DFT results

r2SCAN+rVV10 run on bare GaAs(001)-c(4×4)α, reaction H2S(g) → SH* + H* (dissociative adsorption; SH goes to the Ga atom and H to the As atom) at the two atoms of one dimer (bare Ga and bare As), at the center dimer of a dimer block, 1.28 nm² supercell (remark: not checked against measurements) finished: adsorption energy of the reactant before it reacts (negative values mean binding) = -0.67 eV, overall reaction energy, from the separated reactants to the product = -0.77 eV
ωB97M-V/SMD//B3LYP-D4 run on intermediate in the aqueous cleavage of the Si-O bond of Si(CH2Cl)(CH3)2-OSiH3 (a cluster model of a silylated oxide or low-k film) by F⁻, 3 further explicit waters, etchant at 1 mol/L, associative path; at this point: adduct finished: bond order (Wiberg) of the Si–O linkage to the departing fragment = 0.51, partial charge on the central Si from IAO population analysis = 1.54 e, IAO charge on the leaving O = -1.02 e, Si-F Wiberg bond order (new bond) = 0.32
DFT (r2SCAN) run on baddeleyite-type hafnia, fluorine-on-oxygen substitution next to a barium-on-hafnium substitution, O sublattice position coordinated by 3 Hf atoms, mean separation 2.08 Å, total spin magnetization 1 μB (charge state 0), 0 μB (charge state -1) (remark: one charge is never the lowest (negative U)) finished: ΔQ (0/-1) = 4.91 amu^½ Å, largest shift in atomic position between the relaxed 0 and -1 charge states = 0.29 angstrom
DFT (r2SCAN) run on amorphous InGaZnO_x (In/Ga/Zn molar ratio 2/1/2), O vacancy holding one H (charge +1) (remark: not checked against measurements; a learned potential made the glass; without the cell's charged background, about 0.2 eV higher per unit of positive charge; with the core hole its sign may differ; some sites include a lasting rearrangement of the glass) finished: defect-induced change in the average initial-state 1s binding energy of the same oxygen atoms within 4 Å of the defect (mean across 21 sites) = 0.11 eV, initial-state O 1s BE shift (avg. over O within 4 Å of the defect vs. same atoms without it, min. of 21 sites) = -0.07 eV, ΔBE(O 1s) (initial state, with defect minus without for the same atoms, mean over O at r ≤ 4 Å from the defect, max over 21 sites) = 0.25 eV
DFT (r2SCAN) run on indium zinc oxide (amorphous, 5 In per 1 Zn), O atom (bonded to 4 In; 3.92 Å from the defect) at an O vacancy holding two H (charge +2; as one H on metal and a hydroxyl; the missing O was bonded to 2 In and 1 Zn; nearest metals Zn at 1.9 Å, In at 2.3 Å, In at 2.5 Å, Zn at 2.7 Å and In at 3.4 Å) (remark: such values missed their lab check; a learned potential made the glass) finished: ¹⁷O quadrupolar coupling constant C_Q = -1.84 MHz, asymmetry parameter η of the electric field gradient tensor = 0.75
hybrid DFT (HSE06) run on AlN (aluminum nitride), zirconium-on-aluminum substitution next to a hafnium-on-aluminum substitution, charge 0, spin 1, about Cs symmetry, nucleus: N with 2 Al at 1.82 Å, 1 Hf at 2.10 Å and 1 Zr at 2.11 Å, 2.11 Å from the atom with the most spin (remark: the ground state is unsure) finished: isotropic hyperfine parameter A_iso of ¹⁴N = -2.01 MHz, axial part b of the ¹⁴N hyperfine interaction (A∥ = a_iso + 2b) = -1.14 MHz, ¹⁴N nuclear quadrupole coupling constant = -0.64 MHz, ηQ = 0.58, net spin within the atom's Voronoi cell = 0.118 electrons, s-projected spin magnetization within the atom's PAW sphere = -0.001 electrons
r2SCAN+rVV10 run on Br-covered Pd(111) at a coverage of 1.3 Br atoms/nm², starting from the clean surface, removal of one surface atom as Pd(g), 0.79 nm² surface cell (remark: not checked against measurements; an upper bound; its electronic state is in doubt; r2SCAN+rVV10's magnetism here may be an artefact) finished: E_removal (easiest site found, any ligands from the surface) = 5.36 eV
PBE0-D3(BJ)//ωB97X-D3(BJ) run on vapor-phase conversion of ZrF4 and SiCl4 into ZrClF3 and SiCl3F by exchange of ligands (remark: not checked against measurements; part of the path wasn't followed, so the barrier may be higher) finished: singlet TS enthalpy at 298 K with respect to the isolated reactants = 51.2 kJ/mol
PBEsol ΔSCF on r2SCAN+rVV10 geometries run on OH-terminated amorphous InGaZnO4 (6.9 OH nm⁻²), surface O atom (bonded to Zn and Ga, and to Zr of the adsorbate; 0.5 Å below the adsorbate-free surface's top heavy atom) beside reacted Zr(NEtMe)4 (turned into C12H33N4Zr (with H from the slab, on Ga and O)), coverage 0.43 × 10¹⁴ cm⁻² (remark: its lab check passed, but had no case like this; one small patch, and a learned potential made the glass; the surface is metastable, as it has a lower form; other products may be lower) finished: O 1s BE (vs. E_vac of the adsorbate-free surface, one-point calibration to experiment) = 534.58 eV, binding energy offset of the oxygen 1s photoemission peak from the substrate's own peak = -0.06 eV
PBEsol ΔSCF on r2SCAN+rVV10 geometries run on monoclinic ZrO2(-111) hydroxylated to 4.5 bridged OH groups/nm², surface Zr atom (bonded to 8 O; 1.9 Å below the adsorbate-free surface's top heavy atom) beside intact adsorbed BF3, coverage 0.75 × 10¹⁴ cm⁻² (remark: its lab check passed, but had no case like this; its calibration, in a metal, may not carry over; a bond of the surface opens; less sure for a transition metal in a compound) finished: Zr 3d5/2 BE (vs. E_vac of the adsorbate-free surface, one-point calibration to experiment) = 186.03 eV
DFT (r2SCAN) run on Mo2C (space group Pbcn), Bi migration by the vacancy mechanism, on Mo's site, paired with a vacancy of Mo, axes a < c < b (remark: this method missed its lab check) finished: Q at fixed vacancy concentration = 1.95 eV
DFT (r2SCAN) run on Ge (space group Fd-3m), ordered alloy with Sn on 1 of 16 Ge sites, neutral Ge15Sn cell of symmetry F-43m, in shear on (111) along [11-2], other stresses relaxed finished: strain energy at 21% shear strain = 107.4 meV per atom, strain energy at 24.5% shear strain = 136.9 meV per atom, strain energy at 28% shear strain = 167.0 meV per atom, strain energy at 31.5% shear strain = 196.8 meV per atom, strain energy at 35% shear strain = 227.2 meV per atom, strain energy at 38.5% shear strain = 256.3 meV per atom
r2SCAN with half a core hole run on indium gallium oxide (amorphous, 1 In per 2 Ga), O atom (of those within 4 Å) whose 1s level changes most at an O vacancy (charge +2) (remark: such values missed their lab check; a learned potential made the glass; some sites include a lasting rearrangement of the glass) finished: O K-edge XAS center-of-mass shift vs. the same atom with no defect (avg. of 37 sites) = -0.15 eV, O K-edge absorption centroid shift relative to the same atom without the defect, minimum over 37 sites = -1.04 eV, defect-induced shift of the O K-edge XAS centroid for the same atom (highest of 37 sites) = 0.60 eV, 1σ scatter of the O K-edge XAS center-of-gravity shift over 37 sites = 0.34 eV, shift of the O K-edge absorption centroid relative to the same atom without the defect, mean over the 8 sites bonded to 3 Ga = 0.04 eV, average shift in the center of gravity of the O K-edge absorption relative to the same atom without the defect (5 sites with 2 In and 1 Ga nearest neighbors) = 0.00 eV
HSE06 on r2SCAN geometries run on gallium zinc oxide (amorphous, 1 Ga per 1 Zn), O atom (bonded to 2 Ga and 1 Zn; 3.02 Å from the defect) at an O vacancy holding two H (charge 0; as two H on metals; the missing O was bonded to 2 Ga and 1 Zn; nearest metals Ga at 1.7 Å, Ga at 2.0 Å, Zn at 2.4 Å, Zn at 3.0 Å and Zn at 3.3 Å) (remark: such values missed their lab check; a learned potential made the glass; the sign means little, as η is near 1) finished: ¹⁷O quadrupolar coupling constant C_Q = -3.39 MHz
DFT (r2SCAN) run on Au-for-Ti substitution in amorphous Ti38B25N37, site-averaged (remark: not checked against measurements; a learned potential made the glass; some hops differ from the host atom's; sites were chosen for an easy hop of the host's atom) finished: attractive interaction energy with a neighbouring Ti vacancy (negative if repulsive) = -0.06 eV
r2SCAN molecular dynamics run on initially clean Si(100)-p(2×2) buckled-dimer surface with Cl at a coverage of 10.2 × 10¹⁴ cm⁻², one impact of a neutral 15 eV Ar atom, normal incidence (polar angle 0°), impact parameter 0.1 Å to the highest atom (Cl), 0.10 Å to Cl 1.0 Å above the top and 1.68 Å to Si at the top, slab temperature 0 K, depths below the host's topmost atom, negative above (remark: one trajectory, not a mean) finished: increase in potential energy at t = 107.2 fs = 10.61 eV, increase in potential energy at t = 149.2 fs = 9.60 eV, increase in potential energy at t = 233.2 fs = 9.06 eV, increase in potential energy at t = 359.2 fs = 9.16 eV, increase in potential energy at t = 485.2 fs = 7.31 eV, increase in potential energy at t = 569.2 fs = 7.17 eV
rev-vdW-DF2 run on Al(N(CH3)2)2(CH3O) adsorbed on Al-terminated D023-ZrAl3(110) finished: intramolecular Al–O bond length of the adsorbed species = 1.86 angstrom, intramolecular C–O bond length of the adsorbed species = 1.43 angstrom
transition-state theory on r2SCAN+rVV10 run on SiO2 glass with six Si atoms per OH group (represented by Si36O75H6), reaction Si-O + H2S → Si-SH + H-O of one molecule with one Si-O bond, representative scissile bond of 1.61 Å, attacked Si center 4-fold coordinated by O, departing O 2-fold by Si with a bond angle of 150° (remark: not checked against measurements; the glass is a bond-switching model; no tunnelling or back reaction) finished: log10(A/s⁻¹) at 25 °C (ZPE term included in A) = 10.1, log10 of the rate constant in s⁻¹ from the pre-reaction complex at 400 °C = -9.3, log₁₀ k_eff (effective rate per bond in s⁻¹, equilibrium with 1 bar gas, 400 °C) = -12.6, log10(A/s⁻¹) at 400 °C (ZPE term included in A) = 10.5, log10 of the rate constant in s⁻¹ from the pre-reaction complex at 900 °C = -0.8, log₁₀ k_eff (effective rate per bond in s⁻¹, equilibrium with 1 bar gas, 900 °C) = -5.1
r2SCAN+rVV10 run on one Br atom on a free-standing trigonal-prismatic (1H) MoS2 monolayer with one missing S in each face at the closest possible spacing, at the landing position finished: guest harmonic frequency ω (highest mode, sheet held rigid) = 179 1/cm, 2nd highest harmonic wavenumber of the guest with the sheet frozen = 177 1/cm, harmonic frequency of the adsorbate's 3rd highest mode (substrate held fixed) = 174 1/cm
PBEsol ΔSCF on r2SCAN geometries run on sinoite (disilicon dinitride oxide), scandium-on-silicon substitution, charge -1, atom: Si with 1 O at 1.59 Å and 3 N at 1.73 Å, 3.2 Å from the defect (remark: such values missed their lab check; the frozen core may make Si's shifts 10 to 20% too large) finished: Si 2p core-level shift (CLS) referenced to the ideal bulk crystal = -1.10 eV
HISS + one-dimensional multiphonon theory with HSE06 coupling run on InP (indium(III) phosphide), tantalum-on-indium substitution, total magnetic moment 0 μB for q = +2 and 1 μB for q = +1 (remark: other routes probably dominate; such values missed their lab check badly, and real capture can be far faster) finished: hole capture cross section by direct multiphonon emission at room temperature for the defect in charge state +1 = 6.9e-22 cm²
PBEsol on HSE06 geometries run on rutile SnO2 (space group P42/mnm), Ca on Sn's site, charge +1, spin 3/2, about Cs symmetry, nucleus: O with 2 Sn at 2.13 to 2.14 Å and 1 Ca at 2.32 Å, with the most spin, mean of 3 alike (remark: the ground state is unsure; not a gapped ground state in this method) finished: ¹⁷O isotropic hyperfine coupling constant = -6.37 MHz, anisotropic ¹⁷O hyperfine coupling constant b (A∥ = a + 2b) = -26.7 MHz, nuclear quadrupole coupling constant of ¹⁷O = -6.49 MHz, net spin within the atom's Voronoi cell = 0.556 electrons
PBEsol on r2SCAN+rVV10 geometries run on a shorted capacitor of tetragonal (P4mm) PbTiO3 (001) between Co-ended CoAl(001) electrodes, 16 cation planes thick, ending in TiO2 below and PbO above, CsCl-type CoAl strained to fit the film, abrupt single-domain model, at the top electrode (remark: the same calculation in r2SCAN+rVV10 missed its lab check; carriers spilled into the film in r2SCAN+rVV10, so barriers and fields reflect a pinned band edge, not the interface; sensitive to spin; includes any change in the interface's bonding) finished: ferroelectric modulation of the electron barrier height (polarisation away from minus towards the electrode) = 0.73 eV
LAK on r2SCAN geometries run on indium zinc oxide (amorphous, 2 In per 1 Zn), O atom (bonded to 3 In; 3.77 Å from the defect) at interstitial H (charge -1; as H on metal; nearest metals In at 1.8 Å, In at 1.8 Å, In at 3.2 Å, In at 3.5 Å and In at 3.6 Å) (remark: such values missed their lab check; a learned potential made the glass; usually not the lowest form at this charge; includes a lasting rearrangement of the glass) finished: ¹⁷O quadrupolar coupling constant C_Q = 3.04 MHz